Computed values

When an ultrathin sheet of CrTe$_2$ (chromium ditelluride) is calculated with PBE, the average DOS within approximately ±0.2 eV of the Fermi level is 0.603 states/eV per atom, the spin polarization P close to the Fermi level is 66.66 % and the largest local spin magnetic moment μ$_{spin}$ is 2.679 Bohr magnetons.

When Ta$_2$TiZrSi$_4$ [Pmm2] is calculated with PBE, the average DOS within approximately ±0.2 eV of the Fermi level is 0.490 states/eV per atom.

When AgIrMoTa [Pmm2] is calculated with PBE, the average DOS within approximately ±0.2 eV of the Fermi level is 0.742 states/eV per atom and the average Fermi velocity is 3.618 10⁵ m/s.

When ruthenium platinum nickel germanide (RuPtNi2Ge4) [Pm, No. 6] (+1.5% biaxial strain in the (010) plane) is calculated with PBEsol, the average DOS within approximately ±0.2 eV of the Fermi level is 0.299 states/eV per atom.

When Ti$_5$C$_2$N$_3$ [R-3m] (constrained to the Zr$_5$C$_2$N$_3$ lattice) is calculated with PBEsol, the average DOS within approximately ±0.2 eV of the Fermi level is 0.446 states/eV per atom.

We ran SCAN on Ge$_2$C [P-3m1] and found that its average DOS within approximately ±0.2 eV of the Fermi level is 0.235 states/eV per atom.

We ran PBEsol on Sn$_2$NiCuAg$_4$ [Pm] (under biaxial strain of -1.2% in the (010) plane) and found that its average DOS within approximately ±0.2 eV of the Fermi level is 0.367 states/eV per atom, its E(ε) − E(0) is 2.429 meV atom⁻¹ and its ⟨σ$_∥$⟩ (tension positive) is -1.830 GPa.

When infinite-layer FeCaO$_2$ [P4/mmm] (constrained to the CaCuO$_2$ lattice) is calculated with SCAN, the average DOS within approximately ±0.2 eV of the Fermi level is 0.293 states/eV per atom, the average Fermi velocity is 3.908 10⁵ m/s, the spin polarization P close to the Fermi level is -65.05 % and the largest local spin magnetic moment μ$_{spin}$ is 3.352 Bohr magnetons.

We ran r2SCAN on WSnYbO$_6$ [P4mm] and found that its average DOS within approximately ±0.2 eV of the Fermi level is 0.641 states/eV per atom.

When Hf3Zr2N5 [R-3m] (-1.5% uniaxial strain along [010]) is calculated with LDA, the average DOS within approximately ±0.2 eV of the Fermi level is 0.293 states/eV per atom, the E(ε) − E(0) is 3.288 meV atom⁻¹ and the stress along the uniaxial loading direction (positive for tension) is -6.027 GPa.

We ran PBEsol on Sn$_4$Au [Ccce] ([001] axis strained uniaxially by +2.4%) and found that its average DOS within approximately ±0.2 eV of the Fermi level is 0.440 states/eV per atom.

We ran r2SCAN on PtMnTe$_2$ [Pmma] (remark: doubtful: it relaxed to a cell whose proportions differ from the given one's by over 8%) and found that its average DOS within approximately ±0.2 eV of the Fermi level is 0.551 states/eV per atom, its spin polarization P close to the Fermi level is -10.14 % and its largest local spin magnetic moment μ$_{spin}$ is 4.223 Bohr magnetons.

When WN (tungsten mononitride) [P6$_3$mc] (under biaxial strain of -3.6% in the (0001) plane) is calculated with PBE, the average DOS within approximately ±0.2 eV of the Fermi level is 0.603 states/eV per atom, the average Fermi velocity is 4.349 10⁵ m/s, the E(ε) − E(0) is 47.76 meV atom⁻¹ and the ⟨σ$_∥$⟩ (tension positive) is -19.39 GPa.

When bcc gold is calculated with PBEsol, the average DOS within approximately ±0.2 eV of the Fermi level is 0.281 states/eV per atom, the average Fermi velocity is 14.07 10⁵ m/s, the C$_{11}$ is 168.1 GPa, the C$_{12}$ is 178.2 GPa and the C$_{44}$ is 72.51 GPa.

We ran r2SCAN on PtTe [R-3m] and found that its average DOS within approximately ±0.2 eV of the Fermi level is 0.438 states/eV per atom and its average Fermi velocity is 8.561 10⁵ m/s.

When SnCdSeTe [R3m] is calculated with r2SCAN, the average DOS within approximately ±0.2 eV of the Fermi level is 0.088 states/eV per atom.

When Sn$_2$AgCo [P-3m1] is calculated with PBE, the average DOS within approximately ±0.2 eV of the Fermi level is 0.637 states/eV per atom, the average Fermi velocity is 5.432 10⁵ m/s, the modulus of rigidity (Hill average) is 31.63 GPa, the polycrystalline Young's modulus (Hill) is 83.64 GPa, the C$_{11}$ is 113.9 GPa and the C$_{12}$ is 60.95 GPa.

We ran rSCAN on SnZnNiRu [P4mm] and found that its average DOS within approximately ±0.2 eV of the Fermi level is 0.365 states/eV per atom and its average Fermi velocity is 5.419 10⁵ m/s.

We ran rSCAN on PtPdSi [I-4m2] and found that its average DOS within approximately ±0.2 eV of the Fermi level is 0.406 states/eV per atom and its average Fermi velocity is 7.242 10⁵ m/s.

When W$_3$GeSi$_5$ [Fmm2] (-3% [001] uniaxial strain, lateral dimensions fixed) is calculated with r2SCAN (remark: doubtful), the average DOS within approximately ±0.2 eV of the Fermi level is 0.070 states/eV per atom and the E(ε) − E(0) is 23.41 meV atom⁻¹.

When a sheet of Nb2CS2 (+3% uniaxial strain along a shortest lattice vector, other dimensions held) is calculated with PBE, the average DOS within approximately ±0.2 eV of the Fermi level is 0.300 states/eV per atom.

We ran r2SCAN on TaWMo2P4 [Amm2] and found that its average DOS within approximately ±0.2 eV of the Fermi level is 0.371 states/eV per atom.

We ran PBE on SnMn$_3$ [P6$_3$/mmc] (under biaxial strain of -1% in the (0001) plane) (remark: doubtful) and found that its average DOS within approximately ±0.2 eV of the Fermi level is 0.753 states/eV per atom and its spin polarization P close to the Fermi level is -3.32 %.

We ran r2SCAN on AlTc$_2$ [I4/mmm] ([001] axis strained uniaxially by -2.25%) and found that its average DOS within approximately ±0.2 eV of the Fermi level is 0.537 states/eV per atom, its average Fermi velocity is 4.488 10⁵ m/s, its E(ε) − E(0) is 3.893 meV atom⁻¹ and its stress along the uniaxial loading direction (positive for tension) is -3.936 GPa.

When Co$_2$La$_2$O$_3$Se$_2$ [I4/mmm] (collinear AFM, moments changing sign from one (101) plane to the next) is calculated with LDA (remark: doubtful), the average DOS within approximately ±0.2 eV of the Fermi level is 0.618 states/eV per atom.

When V$_2$TaCN$_2$ [Amm2] (-2.4% (001) biaxial strain, out-of-plane dimension fixed) is calculated with LDA, the average DOS within approximately ±0.2 eV of the Fermi level is 0.557 states/eV per atom.

We ran GFN1-xTB (tight binding) on SiGe [P6$_3$/mmc] and found that its average DOS within approximately ±0.2 eV of the Fermi level is 0.487 states/eV per atom, its average Fermi velocity is 6.343 10⁵ m/s and its energy difference ΔE with respect to the Cm phase is 386.4 meV atom⁻¹.

When HfSi3C2Ge2 [P3m1] is calculated with rVV10, the average DOS within approximately ±0.2 eV of the Fermi level is 0.321 states/eV per atom.

We ran PBE on CuMgAsBr [P4/mmm] and found that its average DOS within approximately ±0.2 eV of the Fermi level is 0.605 states/eV per atom and its average Fermi velocity is 4.425 10⁵ m/s.

We ran PBEsol on TiCoIrAl [Pmmm] and found that its average DOS within approximately ±0.2 eV of the Fermi level is 0.542 states/eV per atom and its average Fermi velocity is 3.682 10⁵ m/s.

We ran LDA+SOC on rammelsbergite (NiAs2) [Pnnm] (-1.6% biaxial strain in the (001) plane) and found that its average DOS within approximately ±0.2 eV of the Fermi level is 0.378 states/eV per atom.

When CdTi$_2$C$_2$ [P4mm] (at 10 GPa) is calculated with PBE, the average DOS within approximately ±0.2 eV of the Fermi level is 0.338 states/eV per atom.